Compound	Space group	System	Theory	Remark	Result
the reaction W(CH3)(CH)* → W(CH3)* + CH* on W(110)	-	-	optB88-vdW//rev-vdW-DF2	this method puts whole depositions too far uphill	ΔE_rxn (species adsorbed separately) 0.07 eV
cubic OsSi (osmium silicide)	Pm-3m	self-supporting film (orientation (110), thickness 0.83 nm), 4 atomic layers	RPBE on rescaled r2SCAN geometries	this method missed its lab check on elements' work functions	Φ 4.89 eV
fluorine incorporated in place of oxygen in an amorphous In-Zn-O network (In-to-Zn ratio of 1 to 5)	-	at an O site originally bonded to Zn at 1.96 Å, Zn at 1.99 Å, Zn at 2.01 Å, Zn at 2.09 Å	r²SCAN	a learned potential made the glass; not checked against measurements; one site in one model; one of its charges may have a lower form; in a larger cell the conduction band may take its electrons; includes a lasting rearrangement of the glass	(+/-) defect level below the bottom of the conduction band -1.55 eV
8-formula-unit perovskite BaTiO3 cell containing 1 Zn and 2 Ta in place of Ti atoms	-	lowest arrangement found, stress-free, space group Cm, pseudocubic axes a ≤ b ≤ c	GGA-PBEsol	the same calculation in PBEsol on the r2SCAN+rVV10 structure missed its lab check	electronic dielectric constant along a 5.60; high-frequency dielectric constant along b 5.58; cc component of the high-frequency dielectric tensor ε∞ 5.58
bare β-Ga2O3(010)	-	surface Ga atom (bonded to 4 O; 0.7 Å below the adsorbate-free surface's top heavy atom) beside intact adsorbed MoF6, coverage 0.73 per nm²	PBEsol ΔSCF on r2SCAN+rVV10 geometries	its lab check passed, but had no case like this; the surface is metastable, as it has a lower form; partly dissociated, with a bond stretched by over 18%; its calibration, in a metal, may not carry over; at best metastable, as a reacted form is lower; a bond of the surface opens	Ga 2p3/2 core-level binding energy (CLBE, from the surface's pre-adsorption vacuum level, aligned to one measured peak) 1123.40 eV
AlP (space group F-43m) doped with Be to 1.5×10²¹ cm⁻³ (6.25% substitution of Al)	-	periodic array of neutral dopants, at the undoped r2SCAN lattice, no spin-orbit coupling	TASK on r2SCAN geometries	not checked against measurements	shift of the valence band maximum on doping, referenced to the host atomic cores 0.178 eV; unfolded spectral weight of the valence band maximum 98 %; Be-projected weight of the valence-band edge 1.5 %; ΔE_CBM (doped minus undoped, host cores aligned) 0.158 eV; Bloch spectral weight of the CB edge 100 %; Be share of the CB edge 1.6 %
wurtzite AlN	P63mc	Ge on Al's site next to Sc on Al's site, charge 0, spin 1/2, about C1 symmetry, nucleus: Sc with 4 N at 2.05 to 2.10 Å, part of the defect, 2.86 Å from the atom with the most spin	PBEsol on HSE06 geometries	this charge is never the stable one	N↑ − N↓ in the atom's Voronoi cell 0.179 electrons
α-cristobalite SiO2(101) with 4.9 single silanols per nm²	-	band of the Si-O stretch of OH bonded to Si (2 modes per cell) at the reacting site before the step Hf-O-H* + GaMe3 → Hf-O-GaMe2* + CH4 (earlier: HfCl4 binds at O-H and loses Cl as HCl, then H2O replaces the grafted group's Cl with OH, releasing HCl (three times)), 1.6 nm² cell	r2SCAN+rVV10	-	average length of the stretching bonds 1.615 angstrom; longitudinal interatomic force constant (Cartesian IFC) of the bond 28.1 eV/Å²; relative contribution of the named vibration to the band 68 %
Pca2₁ Hf0.5Zr0.5O2 with 3.12% Zn on cation sites, compensated by vacancies on 1.56% of O sites	-	(001) film at 0% biaxial strain, one quasi-random Zr16Hf15ZnO63 cell, uniform polarization reversal with oxygen crossing the cation planes, through Pbcm	r²SCAN	the same calculation in r2SCAN+rVV10 missed its lab check; real films switch at far lower fields	intrinsic Ec from the steepest slope of the path (forward) 16.3 MV/cm; intrinsic Ec from the steepest slope of the path (backward) 16.3 MV/cm
HfZrO4 (hafnium zirconium oxide)	Pc	Hf-site Al next to Hf-site La (Al_Hf–La_Hf), polar orthorhombic phase, Hf and Zr in alternate (001) planes, charge -1, spin 1/2, about C1 symmetry, nucleus: Zr with 7 O at 2.02 to 2.28 Å, 2.28 Å from the atom with the most spin	PBEsol on HSE06 geometries	this charge is never the stable one	e²qQ/h (⁹¹Zr) -33.1 MHz; N↑ − N↓ in the atom's Voronoi cell -0.006 electrons
zinc-blende ZnS	F-43m	Ag on Zn's site next to a vacancy of S, in its lowest form at each charge	HSE06	not checked against measurements	V_rel (q = -1, EF = VBM) -23.2 Å^3; relaxation volume in charge state -1 with the Fermi level at the conduction band minimum -33.3 Å^3; change in formation energy per unit tensile biaxial strain in the (001) plane for charge state -1 with the Fermi level at the valence band maximum 89 meV/%; lowest slope of formation energy vs. tensile strain among defect orientations, uniaxial stress along [110], charge -1, Fermi level at the valence band maximum 38 meV/%; maximum strain derivative of the defect formation energy over orientations, uniaxial tension along [110], charge state -1, Fermi level at the VBM 53 meV/%
polar orthorhombic (Pca21) HfO2 with Sc on 3.12% of the cation sites and V on 3.12% of the cation sites	-	stress-free, one quasi-random Hf30ScVO64 cell	r²SCAN	not checked against measurements	polycrystalline bulk modulus in the Hill approximation 196 GPa; Hill shear modulus, GH 107 GPa
Mg diffusion along the Σ5 (310)[001] symmetric tilt grain boundary in fcc Cu	-	-	r²SCAN	this method missed its lab check	ΔE_seg (reference: most stable solute site in bulk Cu, negative = segregation favored) -0.93 eV
(111)-oriented Si slab with one Si-H bond per top atom, to which 1.7 HF per nm² is then added	-	recoil ejection of Si from the surface, kick along the outward normal to the Si atom and not to its ligands, which has 1 Si-Si, 2 Si-F and 1 Si-H bonds to the surface or its ligands and lies 0.65 Å below the highest atom, 1.15 nm² cell at 0 K, one trajectory after a recoil of 5.19 eV, the departing fragment being the kicked atoms with any ligands that hung on them, less any that have broken away	r2SCAN molecular dynamics	may be off, as the trajectory didn't conserve energy well	sum of the atomic-sphere magnetic moments of the departing fragment at 21.96 fs 0.00 μ_B; sum of the atomic-sphere magnetic moments of the departing fragment at 49.67 fs 0.33 μ_B; sum of the atomic-sphere magnetic moments of the departing fragment at 81.43 fs 0.41 μ_B; sum of the atomic-sphere magnetic moments of the departing fragment at 118 fs 0.27 μ_B
SiGe (space group F-43m) doped with Zn to 1.5×10²¹ cm⁻³ (6.25% substitution of Ge)	-	ordered alloy, periodic array of neutral dopants, at the undoped r2SCAN lattice, no spin-orbit coupling	HSE06 on r2SCAN geometries	not checked against measurements	Fermi level depth below the valence band maximum (undoped host, rigid-band approximation, same hole concentration) 0.672 eV; g(EF) of the undoped host in the rigid-band model at equal hole concentration 7.6e+21 per eV per cm³
o-HfO2	Pca2_1	Hf-site Si next to Hf-site Y (Si_Hf–Y_Hf), charge 0, spin 1/2, about C1 symmetry, nucleus: Hf with 7 O at 2.03 to 2.37 Å, 2.05 Å from the atom with the most spin	DD-PBE0 on HSE06 geometries	a lower, rearranged state exists; the electron may be partly the host's own	N↑ − N↓ in the atom's Voronoi cell -0.007 electrons
non-crystalline HfSiO4	-	reaction Si-O + HCl → Si-Cl + H-O of one molecule with one Si-O bond, at one 1.57 Å bond picked for a low transition state, with the attacked Si bonded to 4 O, and the leaving O to 1 Si and 1 Hf at an angle of 163° to the bond	rev-vdW-DF2 on r2SCAN+rVV10 geometries	the same calculation in r2SCAN+rVV10 missed its lab check on reaction energies; a learned potential made the glass; other bonds change too; the search is unsure in glasses with a metal; the molecule splits at another bond first; the attacked bond doesn't fully break	reaction energy ΔE referenced to the isolated molecule and the bare glass, negative if favorable 0.59 eV
elementary step Cu(acac)2(ads) → Cu(CH3C(O)CHC(CH2)O)(acac)(ads) + H(ads) on the Al-terminated (001) surface of θ-CuAl2 precovered with 2.7 CH3CH(CH2)CH3 per nm²	-	1.83 nm² cell, acac: acetylacetonate	rev-vdW-DF2	this method missed its lab check on clean surfaces' barriers; the surface itself rearranges; the layer rearranges into a higher form than its reference, and a lower one may exist; the search may have missed a lower arrangement of the layer; the clean surface was searched harder than the layer	transition-state destabilization relative to the clean surface, both energies referenced to the gas (positive = less stable) 0.07 eV
gaseous GeMe2F2	-	name: difluorodimethylgermane	G0W0@ωB97X-D3(BJ)//ωB97X-D3(BJ)	-	binding energy of occupied level 1 counted down from the HOMO, degenerate levels counted once 11.6 eV; binding energy of occupied level 2 counted down from the HOMO, degenerate levels counted once 13.4 eV; binding energy of occupied level 3 counted down from the HOMO, degenerate levels counted once 14.2 eV; binding energy of occupied level 4 counted down from the HOMO, degenerate levels counted once 14.6 eV; binding energy of occupied level 5 counted down from the HOMO, degenerate levels counted once 14.9 eV; binding energy of occupied level 6 counted down from the HOMO, degenerate levels counted once 15.0 eV
hexagonal V2AlC (vanadium aluminum carbide)	P6_3/mmc	vacancy-assisted Ta migration, on Al's site, paired with a vacancy of Al	PBEsol on r2SCAN geometries	the same calculation in r2SCAN missed its lab check; diffusion in real samples may be far faster	activation energy of diffusion with equilibrium vacancies, referenced to bulk Al 4.13 eV
cleavage of the Si–H bond in the silicon cluster model SiH(SiH3)2–H by HF in aqueous solution	-	2 further explicit waters, etchant at 1 mol/L, associative path	DLPNO-CCSD(T)/CBS//B3LYP-D4 plus ωB97M-V/SMD solvation	this method missed its lab check; in ωB97M-V/SMD it lies below a neighboring minimum, so is no barrier from that side	Gibbs free energy of TS2 (Si–H bond cleavage with H transfer) relative to the separated reactants at 25 °C 125.0 kJ/mol
a-In–Ga–Zn–O with cation ratio In:Ga:Zn = 1:3:6	-	Ga atom (neighbours O at 1.82, 1.83 and 1.88 Å; H at 1.61 Å; nearest metal Zn at 2.91 Å; 1.61 Å from the defect) at an O vacancy holding two H (charge 0; as two H on metals; the missing O was bonded to 1 Ga and 3 Zn; nearest metals Ga at 1.6 Å, Zn at 2.1 Å, Zn at 2.2 Å, Zn at 2.7 Å and Zn at 3.4 Å)	HSE06 ΔSCF on r2SCAN geometries	not checked against measurements; a learned potential made the glass	gallium 2p core-level binding energy minus its mean value in the film without defects 0.08 eV
a-In–Ga–Zn–O with cation ratio In:Ga:Zn = 2:3:1	-	In atom (bonded to 6 O; 3.65 Å from the defect) at an O vacancy holding one H (charge -1; as H on metal; the missing O was bonded to 1 In and 2 Ga; nearest metals Ga at 1.7 Å, In at 1.8 Å, Ga at 2.1 Å, Ga at 3.0 Å and Ga at 3.5 Å)	LAK on r2SCAN geometries	such values missed their lab check, which had only other elements; a learned potential made the glass; the structure isn't a minimum in HSE06; metals trap two of the electrons, and in HSE06 such forms are almost never as stable as charge +1; includes a lasting rearrangement of the glass	¹¹⁵In nuclear quadrupole coupling constant (C_Q) 204 MHz
the intermediate in the aqueous cleavage of the Si-O bond of Si(OSiH3)(OH)2-OSiH3 (a cluster model of SiO2) by OH⁻	-	2 further explicit waters, etchant at 1 mol/L, associative path; at this point: adduct	ωB97M-V/SMD//B3LYP-D4	-	bond order (Wiberg) of the Si–O linkage to the departing fragment 0.54; intrinsic atomic orbital (IAO) charge on the Si center 1.85 e; leaving-oxygen IAO charge -1.05 e